First-principles data

Ti7MnGe4 [C2/m] was studied in LDA (remark: doubtful: it includes the strain energy of another functional's geometry), where its ΔE_mix vs. I4/mmm Mn2Ge and I4/mmm Ti2Ge equals -66.26 meV per atom.
Within mBEEF, Ti5Mn3Ge4 [C2/m] (remark: doubtful: it includes the strain energy of another functional's geometry) is found to have a ΔE_mix vs. I4/mmm Mn2Ge and I4/mmm Ti2Ge of -139.6 meV per atom.